Simulation summary

crystal & symmetry & system & method & nearest-neighbor Cr-Se distance (charge state +2) [Å] & nearest-neighbor Cr-Se distance (charge state +1) [Å] \\
\hline
rock-salt PbSe & Fm-3m & interstitial Cr & HSE06 hybrid DFT & 2.53 & 2.62 \\